Computed values

| Compound | Space group | Case | Functional | Remark | Result |
|---|---|---|---|---|---|
| SiGe (F-43m) with Be on 3.12% of the Ge sites (7.3×10²⁰ cm⁻³) | - | ordered alloy, periodic array of neutral dopants, at the undoped r2SCAN lattice, no spin-orbit coupling | LAK on r2SCAN geometries | not checked against measurements | free-hole count per dopant 2 |
| monoclinic zirconium(IV) oxide | P2_1/c | substitutional Nb impurity at the Zr site adjacent to a substitutional F impurity at the O site, charge 0, spin 1, on the O site with 3 Zr at a mean 2.09 Å, about C1 symmetry, nucleus: O with 3 Zr at 2.14 to 2.27 Å and 1 Nb at 2.28 Å, 2.28 Å from the atom with the most spin | HSE06 | - | isotropic part of the ¹⁷O hyperfine tensor 0.63 MHz; A_dip(¹⁷O) (A∥ = A_iso + 2A_dip) 1.32 MHz; nuclear quadrupole coupling constant of ¹⁷O -0.45 MHz; nuclear quadrupole coupling asymmetry η 0.74; site spin magnetisation (Voronoi-cell integration) 0.043 electrons; spin-up minus spin-down p occupation in the atom's PAW sphere 0.006 electrons |
| elemental silicon | - | substitutional Er impurity, q = -1, with off-site relaxation of the erbium atom | HSE06 (partly with r2SCAN force constants) + T-matrix | not checked against measurements; from a small supercell, whose images affect the defect strongly; rough, as an atom is too loosely held to be harmonic | ν_res, lowest resonant scattering frequency of phonons, sharp or broad, from phase shifts 1.0 THz |
| TaCl5 on the clean Ti-terminated TiN(111) surface | - | molecular adsorption, coverage 1.08 nm⁻² | r2SCAN+rVV10 | the program warned about an electronic state; may include a change of the slab's magnetic state; the slab's magnetism is unchecked; the slab's magnetism is probably much exaggerated; at best metastable, as a reacted form is lower in r2SCAN+rVV10 | distortion energy of the surface on adsorption 0.21 eV; deformation energy of the adsorbate 1.90 eV; interaction energy (E_int) of the distorted fragments, adsorbate and surface -8.13 eV; nonlocal correlation contribution to the adsorption energy (dispersion) -0.82 eV; zero-point vibrational energy difference upon adsorption 0.01 eV; maximum harmonic frequency of the adsorbate 334 cm^-1 |
| second transition state in the aqueous oxidation of the Si-Si bond of Si(OH)F-Si on an edge of a ten-atom cage cut from silicon and capped with H, as on a (100) face (a cluster model of silicon) by ClO⁻ | - | 3 further explicit waters, etchant at 1 mol/L, multistep oxidation; at this point: Si-O forms, Si-Si breaks and O-Cl breaks | B3LYP-D4/C-PCM | - | Si–Si distance to the leaving group 2.437 Å; magnitude of the imaginary vibrational frequency 240 cm^-1 |
| α-cristobalite SiO2(101) surface with 4.9 single silanol groups per nm² | - | band of the O-H stretch of weakly hydrogen-bonded OH bonded to Si (the lower in wavenumber of 2 such; 3 modes per cell) at the reacting site before the step O-SiMe3* + BCl3 → O-BCl2* + SiMe3Cl (earlier: SiMe3(NMe2) binds at O-H and loses NMe2 as HNMe2), A_cell = 1.6 nm² | r2SCAN+rVV10 | not checked against measurements | out-of-plane IR intensity per cell 48 km/mol |
| amorphous Ga2O3 | - | Ga atom (bonded to 4 O; 3.71 Å from the defect) at interstitial H (charge +1; as a hydroxyl; nearest metals Ga at 2.4 Å, Ga at 2.4 Å, Ga at 2.6 Å, Ga at 2.7 Å and Ga at 3.4 Å) | r²SCAN | such values missed their lab check; a learned potential made the glass | nuclear quadrupole coupling constant C_Q of ⁷¹Ga 10.8 MHz; asymmetry parameter of the nuclear quadrupole interaction 0.21 |
| elementary step Si3H8* → SiH3SiHSiH3* + H* on tetragonal WSi2(112) (Si termination) with CH3 pre-adsorbed at 4.8 per nm² | - | lateral cell area: 1.24 nm² | optB88-vdW//rev-vdW-DF2 | the same calculation in rev-vdW-DF2 missed its lab check on clean surfaces' barriers; the barrier may be too high, as the path starts above the reactants' lowest state; the surface itself rearranges; the layer rearranges into a higher form than its reference, and a lower one may exist | activation energy from the adsorbed reactant 1.31 eV; apparent activation energy relative to the gas-phase reactant 0.79 eV; ΔEa,app (covered − clean), with gas-phase reference states 1.03 eV |